First-principles data

| formula | symmetry | case | method | ΔE vs. the undeformed cell [meV atom⁻¹] | tension-positive uniaxial stress [GPa] |
|---|---|---|---|---|---|
| rhombohedral PtCo3Ni | R3m | -0.75% strain applied along the [010] axis | EAM (force field) | 0.326 | -1.197 |